Calculated properties

compound; space group; theory; net spin moment [μB/atom]
SnNpNa₂S₄; P2/m, no. 10; r²SCAN; 0.00
AlFeMoLi; F4̄3m, no. 216; r²SCAN; 0.00
CrGeON; P4/nmm, no. 129; r2SCAN+rVV10; 0.00
BaFe2Cl8; C2/c; r2SCAN+U+rVV10; 0.00
NiRh3Pt4; I4/mmm; r²SCAN; 0.56
Na3PaF7; Cm; r²SCAN; 0.09
PaBi₃Tl₃Se₈; R3̄m, no. 166; r2SCAN+rVV10; 0.00
MnSrF₄; Cmcm, no. 63; r2SCAN+U; 0.00
Ni₃Ba₂; P3̄m1, no. 164; r2SCAN+rVV10; 0.09
CsKNiC₄N₄; C2/c, no. 15; r²SCAN; 0.00
RuCoSb₄; P2/m, no. 10; r²SCAN; 0.00
Ti4VRh3; P4/mmm; r²SCAN; 0.00
Zn₂WTi₅; I4/mmm, no. 139; r²SCAN; 0.35
NpO₂F₂; R3̄m, no. 166; r2SCAN+rVV10; 0.00
InMnTlF₆; P3̄1c, no. 163; r2SCAN+U; 0.56
La3Cr2C6; P63/m; r²SCAN; 0.00
PuLiK₂Cl₆; P2₁/c, no. 14; r2SCAN+rVV10; 0.50
SnTiAu₂; P4/mmm, no. 123; r²SCAN; 0.00
TiFePt6; P4/mmm; r²SCAN; 0.00
Fe₅V₄Ta; P4/mmm, no. 123; r²SCAN; 0.47
CrTc2O8; C2/m; r2SCAN+rVV10; 0.00
Eu₂SiN₃; Cmce, no. 64; r²SCAN; 2.17
ZrMnRbSe₃; Cmcm, no. 63; r2SCAN+rVV10; 0.67
Zn₂Cu₃V; P4/mmm, no. 123; r²SCAN; 0.00